| Crystal | System | Theory | Remark | Result |
|---|---|---|---|---|
| cubic (zinc-blende) ZnS(110) with a 1:1 H₂S:top-layer Zn ratio, one third of the H₂S split to SH + H | surface S atom (bonded to H, and to 2 O of the adsorbate; 0.9 Å above the adsorbate-free surface's top heavy atom) beside reacted O3 (split into HO2 (with H from the slab, on S) and HOS (with SH from the slab, on Zn)), coverage 0.82 × 10¹⁴ cm⁻² | r2SCAN ΔSCF on r2SCAN+rVV10 geometries | its lab check passed, but had no case like this; the surface is metastable, as it has a lower form; other products may be lower | initial-state part of the S 2p3/2 shift (relative to the substrate's own line) 4.65 eV |
| fluorinated monoclinic HfO2(-111), with 18.3 F per nm² | S atom (in F3S, which has no bond to the surface; bonded to 3 F) of reacted SF4 (split into F3S (with no bond to the surface) and F (on Hf)), coverage 0.76 per nm² | r2SCAN ΔSCF on r2SCAN+rVV10 geometries | not checked against measurements; the surface is metastable, as it has a lower form; other products may be lower | initial-state part of the S 2p3/2 shift (relative to S bonded to 4 F in gaseous SF4) 2.19 eV |